DFT results

Compound	Symmetry	System	Theory	Remark	Absolute Seebeck coefficient S(T = 900 K) at doping level N = 1e+18 cm⁻³ [μV K⁻¹]	Absolute Seebeck coefficient S(T = 900 K) at doping level N = 1e+19 cm⁻³ [μV K⁻¹]	Absolute Seebeck coefficient S(T = 900 K) at doping level N = 1e+20 cm⁻³ [μV K⁻¹]	Absolute Seebeck coefficient S(T = 900 K) at doping level N = 1e+21 cm⁻³ [μV K⁻¹]
C12H6N4O2Zn	Pc	holes	r²SCAN + spin-orbit coupling	-	696	498	300	108
BaF$_{4}$Pd	#140	p-type conduction	HSE06 + spin-orbit coupling	The holes are so heavy that they may hop rather than move in bands, which the calculation assumes	846	647	449	247
Ga2SbAs	I-42d	holes	r²SCAN + spin-orbit coupling	The undoped crystal's own electrons and holes change the coefficient by 10 μV/K or more up to 10¹⁸ per cm³ at 900 K, and the second set's often at heavier doping and lower temperature too. Those values hang on the gap, and on giving electrons and holes the same relaxation time. r2SCAN usually makes a gap too narrow. HSE06 gives these bands a gap of 0.97 eV	189	382	208	88
Ba$_{2}$FInO$_{3}$	#129	p-type conduction	HSE06 + spin-orbit coupling	-	646	448	250	75
Ca$_{2}$O$_{7}$V$_{2}$	#2	p-type conduction	HSE06 + spin-orbit coupling	The holes are so heavy that they may hop rather than move in bands, which the calculation assumes	831	633	435	240
keatite (O$_{2}$Si)	-	p-type conduction	r²SCAN + spin-orbit coupling	The holes are so heavy that they may hop rather than move in bands, which the calculation assumes	856	658	460	262
F$_{5}$KLiY	#14	p-type conduction	r²SCAN + spin-orbit coupling	The holes are so heavy that they may hop rather than move in bands, which the calculation assumes	865	667	468	270
SrLaAgSeS2	Cmcm	holes	r²SCAN + spin-orbit coupling	-	739	541	345	161
AgAlSTe	#9	p-type conduction	HSE06 + spin-orbit coupling	-	752	554	358	170
SrCu2GeSe4	Ama2	holes	r²SCAN + spin-orbit coupling	The undoped crystal's own electrons and holes change the coefficient by 10 μV/K or more up to 10¹⁹ per cm³ at 900 K, and the second set's often at heavier doping and lower temperature too. Those values hang on the gap, and on giving electrons and holes the same relaxation time. r2SCAN usually makes a gap too narrow. HSE06 gives these bands a gap of 1.70 eV	218	500	317	138
LaInS3	Pnma	holes	r²SCAN + spin-orbit coupling	The undoped crystal's own electrons and holes change the coefficient by 10 μV/K or more up to 10¹⁸ per cm³ at 900 K, and the second set's often at heavier doping and lower temperature too. Those values hang on the gap, and on giving electrons and holes the same relaxation time. r2SCAN usually makes a gap too narrow. HSE06 gives these bands a gap of 1.79 eV	729	547	349	152
Mg2TiSnO6	R3	electrons	HSE06 + spin-orbit coupling	-	-776	-578	-380	-187